Compound & Space group & Theory & Electron mobility (μ_e) of the cell's absorber [cm²/(V s)] & Hole mobility μ_p in the solar cell [cm²/(V s)] \\
\hline
PtGeS & Pca21 & AMSET (on r2SCAN's bands) & 467.8 & 171.2 \\
PbZrS3 & Pnma & AMSET (on r2SCAN's bands) & 15.5 & 14.2 \\